Computed values

Q: What does PBEsol give for pseudomorphic Pt on Al(110) (remark: the same calculation in r2SCAN+rVV10 missed its lab check on wetting; the first layer mixes with or tears the substrate; a form with a torn or sheared substrate is lower)?
A: The energy to add 2 monolayers together from the unstrained bulk metal, per cell with one atom in each is -1.08 eV.